trigonal MgZn$_2$As$_2$(01$\bar{1}$1) surface in P$\bar{3}$m1 by r2SCAN -> surface energy per unit area 0.62 J m⁻²
cubic Pb$_2$AlNbO$_6$ in Fm$\bar{3}$m by DD-r²SCANH with spin-orbit coupling -> calculated bandgap 3.81 eV
TaPd2 in I4/mmm by r²SCAN, harmonic -> r2SCAN frequency of the lowest optical mode at Γ (negative values denote imaginary frequencies) 127 1/cm, maximum Γ-point phonon frequency ω$_{max}$ (r²SCAN, no non-analytic term correction) 219 1/cm, lowest r2SCAN phonon frequency at zone-boundary points q = G/2 (negative if imaginary) 17 1/cm, r2SCAN most negative phonon frequency (0 if no imaginary modes) 0 1/cm, highest phonon frequency calculated with r2SCAN 228 1/cm, r²SCAN mean phonon frequency 133 1/cm
monoclinic Ac$_2$CdAs$_2$P$_2$ in P2$_1$ by r2SCAN -> bulk modulus B 62 GPa